First-principles data

HSE06 ΔSCF on r2SCAN+rVV10 geometries predicts that an F atom (bonded to Si of the surface) of adsorbed atomic F on amorphous SiO2 with 4.1 Si-CH3 per nm² (coverage 0.69 per nm²) (remark: not checked against measurements; one small patch, and a learned potential made the glass; at best metastable, as a reacted form is lower) has a F 1s core-level shift (CLS) from the line of F bound to H in gas-phase HF of -3.62 eV.